DFT results

Formula  System  Theory  Remark  Result
amorphous InGaZnO4 bearing 6.9 OH groups per square nanometer  surface Zn atom (bonded to 4 O; 1.9 Å below the adsorbate-free surface's top heavy atom) beside reacted TaCl5 (split into Cl4Ta (on In and O) and Cl (on Ga)), θ = 0.86 nm⁻²  HSE06 ΔSCF on r2SCAN+rVV10 geometries  its lab check passed, but had no case like this; one small patch, and a learned potential made the glass; the surface is metastable, as it has a lower form; other products may be lower  XPS chemical shift of Zn 2p3/2 from the substrate component 0.35 eV
SiO2 on Si(001)  Si dangling bond (backed by three Si, a model of the Pb1 centre) with added S near the interface, 0.7 Å into the Si from interface 2  TASK  one site in one model; a lower structure may be missing; the passivant also bonds to other atoms; the same calculation in HSE06 missed its lab check  energy of the 0/-1 charge transition level above the valence-band maximum of silicon 0.34 eV
an isolated pair of neutral Li and Co atoms  lowest electronic state found, spin-unrestricted  scalar-relativistic CCSD(T)  unlike r2SCAN's  2M_S at R = 1 Å 0.00
amorphous mixed oxide of indium, gallium and zinc in the atomic proportions 1:1:2  O atom (bonded to 3 Zn; to 4 Zn without the defect; 3.40 Å from the defect) at interstitial H (charge +1; as a hydroxyl; nearest metals Zn at 2.2 Å, Zn at 2.4 Å, Zn at 2.5 Å, Ga at 2.5 Å and In at 2.7 Å)  r²SCAN  such values missed their lab check; a learned potential made the glass  ¹⁷O quadrupolar coupling constant C_Q 3.00 MHz; electric-field-gradient (EFG) asymmetry η 0.81